DFT results

DFT (PBEsol) gives ScGe3O6H3 (space group R3m) a mean atomic volume of 13.4 A^3/atom.